{"compound": "triclinic VAg2BaSe3S (0 1 -1) surface", "space_group": "P1", "system": "outermost layer half a layer of Ba, subsurface Se", "method": "r2SCAN+rVV10", "E_vac − EF [eV]": 3.71}
{"compound": "La3Cu3Bi4", "space_group": "I-43d", "system": "Mg on La's site, in the growth that favours it most", "method": "r2SCAN+rVV10 with HSE06 band edges", "midgap formation energy [eV]": 1.01}
{"compound": "triclinic W4Gd2O15 (0 0 1) surface", "space_group": "P-1", "system": "outermost layer 2 O, subsurface 2 W", "method": "r2SCAN", "vertical relaxation of surface oxygen (negative towards the centre of the slab) [Å]": 0.06}
{"compound": "orthorhombic AlTi3O (0 0 1) surface", "space_group": "Cmcm", "system": "outermost layer TiAl, subsurface Ti and, on the other side, outermost layer Ti, subsurface O", "method": "r2SCAN", "γ_avg [J m-2]": 1.93, "tensile surface stress averaged over both faces and all in-plane directions [N/m]": 2.9}
{"compound": "spinel Sc2CdSe4", "system": "vacancy on the Sc sublattice, defect formation energy minimized over growth conditions", "method": "r2SCAN+rVV10 with HSE06 band edges", "remark": "further charges may be stable", "E_form at the VBM (q = +3) [eV]": 2.10, "E_form at the VBM (q = +2) [eV]": 1.98, "E_form at the VBM (q = +1) [eV]": 2.16, "E_form at the VBM (q = -1) [eV]": 3.59, "E_form at the VBM (q = -2) [eV]": 4.09, "E_form at the VBM (q = -3) [eV]": 4.92}
{"compound": "orthorhombic TiSe5", "space_group": "Cmcm", "method": "r2SCAN+rVV10", "closest interlayer contact distance [Å]": 3.91}
{"compound": "monoclinic Al4InAgSe8 (1 0 0) surface", "space_group": "C2", "system": "outermost layer Se, subsurface AlSe and AgInAl2Se4, from the bulk band edges", "method": "r2SCAN+rVV10", "conduction band minimum below the vacuum level [eV]": 4.88}
{"compound": "Cu5Cr2O10", "space_group": "P-1", "system": "(100) surface, ending in Cu over O", "method": "r2SCAN", "vertical relaxation of surface copper (negative towards the centre of the slab) [Å]": -0.66}
{"compound": "orthorhombic Ta3LaO9 (1 0 0) surface", "space_group": "Pnma", "system": "outermost layer Ta2O3, subsurface O", "method": "r2SCAN", "vertical relaxation of surface tantalum (negative towards the centre of the slab) [Å]": -0.36}
{"compound": "orthorhombic Ir2Ga4In12O15", "space_group": "Pnn2", "system": "vacancy on the O sublattice, on the 4c site with fractional coordinates (0.2, 0.56, 0.23)", "method": "HSE06", "remark": "By its imaginary polar vibration the perfect crystal would distort at 0 K, and these numbers are for the undistorted form", "(+2/0) transition level above the valence band [eV]": 1.49, "(+2/0) transition level below the conduction band [eV]": 0.90}
{"compound": "2H-molybdenum disulphide", "space_group": "P63/mmc", "system": "Ir at the Mo position", "method": "HSE06", "(+1/0) donor level above the valence band [eV]": 0.50, "(+1/0) donor level below the conduction band [eV]": 0.96, "(0/-1) acceptor level above the valence band [eV]": 0.87, "(0/-1) acceptor level below the conduction band [eV]": 0.58}
{"compound": "cubic Cr4AlNiS8 (1 1 0) surface", "space_group": "F-43m", "system": "outermost layer S (out of CrS2), subsurface CrS (out of CrS2), NiAlCr2S4 and CrS2", "method": "r2SCAN", "energy separation of unfilled surface states below the conduction-band bottom [eV]": 0.23, "mean in-plane tensile surface stress [N/m]": -0.1}